Computed values

Calculations on C₇Hf₂N₁₄Sr₃ (C222₁) with r2SCAN yield a formation enthalpy of -0.80 eV/atom.
Calculations on Ga₅H₂Si₃Sr₅ (R3m) with PBEsol yield a formation enthalpy of -0.51 eV/atom.